First-principles data

At the r²SCAN ΔSCF on r²SCAN+rVV10 geometries level, an O atom (bonded to O and Si of the surface) of adsorbed atomic O on α-cristobalite SiO2(101) with 4.9 single silanols per nm² (coverage 0.61 per nm²) (remark: not checked against measurements; at best metastable, as a reacted form is lower; a bond of the surface opens; less sure, as electrons probably drifted into a level that the hole pulls down) shows a ΔE_B(O 1s) relative to O bound to 2 H in H2O(g) of -1.04 eV and a core-hole screening part of the O 1s CLS relative to O coordinated to 2 H in an isolated H2O molecule of -2.86 eV. According to GGA-PBEsol, an individual Ge atom on the (0001) surface of Ru (remark: not checked against measurements) has an adatom adsorption energy, E_ads = E(slab+atom) − E(slab) − E(atom) of -5.327 eV. According to LAK on r²SCAN geometries, a Ga atom (bonded to 4 O; 3.41 Å from the defect) at interstitial H (charge -1; as H on metal; nearest metals In at 1.9 Å, Ga at 2.0 Å, Zn at 2.6 Å, Ga at 3.1 Å and Zn at 3.4 Å) in amorphous InGaZnO4 (remark: such values missed their lab check; a learned potential made the glass; usually not the lowest form at this charge; the sign means little, as η is near 1) has a nuclear quadrupole coupling constant C_Q of ⁷¹Ga of -15.7 MHz. According to HISS, nitrogen at the oxygen position (N_O) in monoclinic HfO2 [P2_1/c, no. 14] (at the O site with 3 Hf neighbors (average distance 2.08 Å), spin moment 1 μB in the 0 charge state and 0 μB in the -1 charge state, with the -1 charge state in a metastable structure) (remark: one charge is never the lowest (negative U); the host also self-traps holes; such values missed their lab check) has a vertical PL energy, valence band hole captured by the defect at q = -1 of 1.58 eV and a vertical absorption energy for exciting a valence band electron to the defect at charge 0 of 4.13 eV. At the r²SCAN level, a defect pair of oxygen in an interstitial position and substitutional tellurium (O_i–Te_Si) in diamond cubic Si (charge 0, Cs symmetry, atom: the defect's O, with 2 Si as neighbours) shows a Si–O–Si valence angle of 157 °. According to a mean-field microkinetic model on rev-vdW-DF2 (worse than guessing on published processes), thermal ALD of molybdenum films on Mo(110) from MoO2Cl2, with N2H4 as the second reactant (doses: 10 Pa for 2 s then 100 Pa for 10 s, with 5 s purges) (remark: this model missed its lab check; saturation is unsure, as dense layers rebuild the surface; no growth of Mo, with solid MoN favoured; that may be false, as this functional puts deposition too far uphill; not yet steady) has a net number of Mo atoms deposited per unit area per cycle at 100 °C of 0.00 atoms/nm².